DFT results

Task: estimate the r2SCAN result for Mg6HfO8 (space group Fm-3m).
Answer: formation energy -3.0 eV per atom

Q: What does LDA give for Zr2SiAsSeS (space group P-4m2, No. 115)?
A: The formation energy is -1.2 eV per atom.

Q: What does r2SCAN+rVV10 give for LiGaGeSe4 (space group I-4, No. 82)?
A: The formation energy is -0.7 eV per atom.

Task: estimate the r2SCAN result for sodium orthotantalate (space group Pmn21, No. 31).
Answer: formation energy -2.5 eV per atom